First-principles data

* zinc blende AlAs in F$\bar{4}$3m, #216, sulfur hopping between interstitial positions, path: the lowest for long-range travel, charge 0: HSE06 (remark: not checked against measurements) migration barrier 0.92 eV, migration volume (positive if pressure raises the barrier) 2.7 Å³, slope of the migration barrier with tensile biaxial strain in the (001) plane (minimum over orientations) -39 meV/%, slope of the migration barrier with tensile biaxial strain in the (001) plane (maximum over orientations) 37 meV/%, slope of the migration barrier with tensile strain under uniaxial stress along [110] (minimum over orientations) -30 meV/%, slope of the migration barrier with tensile strain under uniaxial stress along [110] (maximum over orientations) 66 meV/%
* Ni$_3$Si in Pm$\bar{3}$m, #221, vacancy-mediated migration of silver, on Ni's site, paired with a vacancy of Ni: PBEsol on r2SCAN geometries (remark: not checked against measurements; an upper bound; activation energies built on it missed their lab check) migration barrier (in all three dimensions) 1.26 eV, top of the highest hop in which the guest moves (above the lowest guest-vacancy pair) 0.53 eV
* ZrB$_2$ in P6/mmm, #191, iridium hopping between interstitial positions: RPBE on r2SCAN geometries (remark: not checked against measurements) migration barrier (within the (001) plane) 3.55 eV, upper bound on the migration barrier (in all three dimensions) 4.01 eV, energy of the true interstitial above the lowest form, where it takes a host atom's site 3.44 eV, migration barrier as a true interstitial, never resting on a host atom's site 0.54 eV
* Ti2N in P42/mnm, K migration by the vacancy mechanism, on Ti's site, paired with a vacancy of Ti: RPBE on r2SCAN geometries (remark: not checked against measurements; activation energies built on it missed their lab check) migration barrier (along [001]) 2.92 eV, upper bound on the migration barrier (in all three dimensions) 3.43 eV, top of the highest hop in which the guest moves (above the lowest guest-vacancy pair) 2.92 eV
* NiSi$_2$ in Fm$\bar{3}$m, #225, iridium hopping between interstitial positions: optB86b-vdW on r2SCAN geometries (remark: not checked against measurements) migration barrier (in all three dimensions) 3.07 eV, solution energy at the highest saddle (against bulk Ir) 3.30 eV
* diffusion of the interstitial C along the coincidence interface of Si-terminated NiSi2(111) with Ta-terminated WC-type TaN(0001), matched at 7:12 surface cells, rotated by 10.9°, TaN strained by -1% and -1%: RPBE (remark: the same calculation in r2SCAN missed its lab check; an idealized interface) migration barrier (along [-101]) 1.24 eV, migration barrier (along [1-21]) 1.24 eV, migration barrier in the easiest direction minus the bulk's 0.79 eV, migration barrier in the easiest direction minus the bulk's, plus the segregation energy -1.75 eV
* Ti$_2$CN in I4$_1$/amd, #141, cadmium hopping between interstitial positions, an ordered alloy: RPBE on r2SCAN geometries (remark: not checked against measurements) migration barrier (along [100]) 1.98 eV, migration barrier (in all three dimensions) 2.30 eV, solution energy at the highest saddle (against bulk Cd) 13.29 eV, energy of the true interstitial above the lowest form, where it takes a host atom's site 1.18 eV, migration barrier as a true interstitial, never resting on a host atom's site 0.81 eV
* TaN in P$\bar{6}$m2, #187, vacancy-mediated migration of platinum, on N's site, paired with a vacancy of N: RPBE on r2SCAN geometries (remark: not checked against measurements; an upper bound; activation energies built on it missed their lab check) migration barrier (within the (001) plane) 4.00 eV, upper bound on the migration barrier (in all three dimensions) 4.05 eV, top of the highest hop in which the guest moves (above the lowest guest-vacancy pair) 1.14 eV
* TaB$_2$ in P6/mmm, #191, lithium hopping between interstitial positions: r2SCAN (remark: not checked against measurements; the ideal crystal is unstable in this method) migration barrier (within the (001) plane) 1.27 eV, migration barrier (in all three dimensions) 2.00 eV, solution energy at the highest saddle (against bulk Li) 7.16 eV, energy of the true interstitial above the lowest form, where it takes a host atom's site 0.89 eV, migration barrier as a true interstitial, never resting on a host atom's site 0.38 eV
* Ti vacancy on Si/Ti-terminated C54 TiSi2(100), ideal cut, with a the shortest axis and c the longest: RPBE (remark: the same calculation in r2SCAN missed its lab check on pure metals' adatoms; a lower path may exist; may depend on the cell's size; may not be converged with the cell's size; this ideal face wouldn't be stable in equilibrium) migration barrier (along [0-11]) 0.96 eV, migration barrier counted from the lowest metastable state on its path (along [0-11]) 0.64 eV
* diffusion of the pair of substitutional Sb and a vacancy on Si sites along the (110) twin boundary in MnP-type NiSi: PBEsol (remark: not checked against measurements) migration barrier (along [001]) 2.26 eV, migration barrier (along [1-10]) 2.26 eV, migration barrier in the easiest direction minus the bulk's 0.68 eV, migration barrier in the easiest direction minus the bulk's, plus the segregation energy -0.26 eV
* NbN in P$\bar{6}$m2, #187, vacancy-mediated migration of zinc, on Nb's site, paired with a vacancy of Nb: r2SCAN (remark: not checked against measurements; activation energies built on it missed their lab check) migration barrier (within the (001) plane) 2.39 eV, upper bound on the migration barrier (in all three dimensions) 3.75 eV, top of the highest hop in which the guest moves (above the lowest guest-vacancy pair) 0.84 eV
* surface Si vacancy on Si-terminated PdSi(001) (MnP structure), ideal cut, lowest-energy termination: PBEsol (remark: the same calculation in r2SCAN missed its lab check on pure metals' adatoms; its lowest form is 2 × Si vacancy plus Si adatom; a lower path may exist; a lower form of the defect may exist; may depend on the cell's size; may not be converged with the cell's size; this ideal face wouldn't be stable in equilibrium) migration barrier (along [010]) 1.27 eV, migration barrier counted from the lowest metastable state on its path (along [010]) 0.77 eV, saddle-point energy relative to the unreconstructed defect (along [010]) 0.94 eV, migration barrier (across [010]) 1.35 eV, migration barrier counted from the lowest metastable state on its path (across [010]) 1.02 eV
* diffusion of the pair of substitutional Al and a vacancy on Co sites in bulk fluorite CoSi2: RPBE (remark: not checked against measurements; the defect's lowest form includes an antisite, and might come apart; a path might leave an antisite behind; may depend on the cell's width) migration barrier 2.35 eV
* RuAl in Pm$\bar{3}$m, #221, vacancy-mediated migration of titanium, starting from Ti on Ru's site and a vacancy of Ru, whose lowest pair has Ti moved to Al's site: r2SCAN (remark: not checked against measurements; an upper bound; activation energies built on it missed their lab check) migration barrier (in all three dimensions) 2.47 eV, top of the highest hop in which the guest moves (above the lowest guest-vacancy pair) 1.99 eV
* WSi2 in I4/mmm, Y migration by the vacancy mechanism, on W's site, paired with a vacancy of W: PBEsol on r2SCAN geometries (remark: not checked against measurements; an upper bound; activation energies built on it missed their lab check) migration barrier (within the (001) plane) 6.11 eV, upper bound on the migration barrier (in all three dimensions) 9.56 eV, top of the highest hop in which the guest moves (above the lowest guest-vacancy pair) 5.88 eV
* Ta$_2$C in P$\bar{3}$m1, #164, vacancy-mediated migration of zinc, on Ta's site, paired with a vacancy of Ta: PBEsol on r2SCAN geometries (remark: not checked against measurements; activation energies built on it missed their lab check) migration barrier (within the (001) plane) 3.60 eV, upper bound on the migration barrier (in all three dimensions) 5.53 eV, top of the highest hop in which the guest moves (above the lowest guest-vacancy pair) 1.57 eV
* V$_2$AlC in P6$_3$/mmc, #194, vacancy-mediated migration of titanium, on Al's site, paired with a vacancy of Al: optB86b-vdW on r2SCAN geometries (remark: not checked against measurements; activation energies built on it missed their lab check) migration barrier (within the (001) plane) 1.01 eV, top of the highest hop in which the guest moves (above the lowest guest-vacancy pair) 1.01 eV
* MgO in Fm-3m, Sc migration by the vacancy mechanism, path: the lowest for long-range travel, on Mg's site, paired with a vacancy of Mg, charge -1: PBEsol (remark: not checked against measurements) migration barrier 2.86 eV, migration volume (positive if pressure raises the barrier) 4.4 Å³, slope of the migration barrier with tensile biaxial strain in the (001) plane (minimum over orientations) -151 meV/%, slope of the migration barrier with tensile biaxial strain in the (001) plane (maximum over orientations) -14 meV/%, slope of the migration barrier with tensile strain under uniaxial stress along [110] (minimum over orientations) -186 meV/%, slope of the migration barrier with tensile strain under uniaxial stress along [110] (maximum over orientations) 44 meV/%
* diffusion of the Al self-interstitial along the (10-14) twin boundary in corundum Al2O3, charge +3: r2SCAN (remark: this method missed its lab check; no finite-size charge correction; the two grains differ in potential) migration barrier (along [-12-10]) 2.35 eV, migration barrier (along [-2021]) 2.02 eV, migration barrier in the easiest direction minus the bulk's 0.61 eV
* Ni$_2$Al$_3$ in P$\bar{3}$m1, #164, vacancy-mediated migration of manganese, on Ni's site, paired with a vacancy of Ni: RPBE on r2SCAN geometries (remark: not checked against measurements; the whole cell distorts, so it may depend on the cell's size; activation energies built on it missed their lab check) migration barrier (within the (001) plane) 2.27 eV, upper bound on the migration barrier (in all three dimensions) 2.47 eV, top of the highest hop in which the guest moves (above the lowest guest-vacancy pair) 1.59 eV
* RhAl in Pm$\bar{3}$m, #221, vacancy-mediated migration of platinum, on Rh's site, paired with a vacancy of Rh: RPBE on r2SCAN geometries (remark: not checked against measurements; an upper bound; activation energies built on it missed their lab check) migration barrier (in all three dimensions) 3.28 eV, top of the highest hop in which the guest moves (above the lowest guest-vacancy pair) 3.09 eV
* Ta$_2$N in P$\bar{3}$1m, #162, vacancy-mediated migration of vanadium, on Ta's site, paired with a vacancy of Ta: RPBE on r2SCAN geometries (remark: not checked against measurements; activation energies built on it missed their lab check) migration barrier (within the (001) plane) 3.40 eV, upper bound on the migration barrier (in all three dimensions) 3.73 eV, top of the highest hop in which the guest moves (above the lowest guest-vacancy pair) 2.80 eV
* wurtzite BeO in P6$_3$mc, #186, migration of the Zn$_{Be}$–V$_{Be}$ pair, path: the lowest for long-range travel within one plane, charge -2: r2SCAN (remark: not checked against measurements) migration barrier 1.70 eV